1. OH-terminated amorphous HfO2 (6.7 OH nm⁻²), ZrCl4 adsorbed on a full inhibitor layer of (dimethylamino)trimethylsilane (bound by SiMe3(NMe2) + H* → SiC3H9* + C2H7N; 2.5 per nm²), less one molecule per cell,, 1.19 nm² slab cell, gas phase at 10 Pa: transition-state theory on optB88-vdW//r2SCAN+rVV10 (remark: not checked against measurements; one patch of a glass that a learned potential made; with estimated vibrations) log10 of the equilibrium fractional coverage by the intact molecule, ignoring reactions (250 °C) 0.0
2. OH-terminated amorphous SiO2 (4.1 OH nm⁻²), reaction O-H* + HfCl4 → O-HfCl3* + HCl at a full inhibitor layer of octylphosphonic acid (bound by OctPO3H2 + OH* → PC8H18O3* + H2O; 4.1 per nm²), less one molecule per cell,, simulation cell cross-section 1.45 nm²: r2SCAN+rVV10 (remark: one patch of a glass that a learned potential made; the reference layer relaxed to a lower form; the slab has a lower form) reacting H-Cl distance at the transition state 1.32 Å, reacting Hf-O distance at the transition state 2.02 Å, reacting O-H distance at the transition state 1.78 Å, reacting Hf-Cl distance at the transition state 2.87 Å
3. clean TiN (100) facet, MoCl5 adsorbed on a full inhibitor layer of CF3C2H4SH (bound by CF3C2H4SH → C3H4SF3* + ½ H2; 5.6 per nm²), less one molecule per cell,, simulation cell cross-section 1.78 nm²: optB88-vdW//r2SCAN+rVV10 (remark: not checked against measurements; its electronic state is in doubt) molecular adsorption energy (negative if bound) -0.63 eV
4. Ru(0001) (clean surface), reaction Ru(tmm)(CO)3 → Ru(tmm)(CO)2* + CO* (Ru(tmm)(CO)3 = tricarbonyl(trimethylenemethane)ruthenium) at a full inhibitor layer of pinacolborane (bound by HBpin → BC6H12O2* + ½ H2; 2.5 per nm²), less one molecule per cell,, simulation cell cross-section 1.57 nm²: optB88-vdW//r2SCAN+rVV10 (remark: not checked against measurements) reaction energy (from the separated reactants to the adsorbed products) -3.56 eV